Calculations on a (100)-oriented LiTa5Ru6 surface in Immm, no. 71 with r2SCAN yield a WF of 4.63 eV. With r2SCAN, we obtain for a (010)-oriented W7Mo5 surface in Cmmm, no. 65 a WF of 2.97 eV. With r2SCAN, we obtain for a (221)-oriented TbPt2CuGa2 surface in Cmmm, no. 65 a WF of 4.07 eV. Calculations on a (110)-oriented GaTi3N4 surface in Pm-3m, no. 221 with r²SCAN+rVV10 yield a WF of 3.48 eV. With r2SCAN, we obtain for the (100) surface of RhSb2 in P21/c a WF of 4.77 eV. Calculations on a (331)-oriented LiWRu2 surface in Fm-3m, no. 225 with r2SCAN yield a WF of 3.97 eV. With r2SCAN, we obtain for the (110) surface of Sc5Zr5Ga6 in Amm2 a WF of 3.87 eV. Calculations on a (100)-oriented Sc2MgGe2 surface in P4/mbm, no. 127 with r2SCAN yield a WF of 4.04 eV. Calculations on a (013)-oriented HfVIr surface in Imma, no. 74 with r2SCAN yield a WF of 4.28 eV. With r2SCAN, we obtain for a (112)-oriented HfCoSi surface in Pnma, no. 62 a WF of 4.19 eV. Calculations on a (110)-oriented Nb5S4 surface in I4/m, no. 87 with r²SCAN+rVV10 yield a WF of 3.52 eV. Calculations on the (001) surface of Ca2GaSnN in P21/m with r²SCAN+rVV10 yield a WF of 2.79 eV.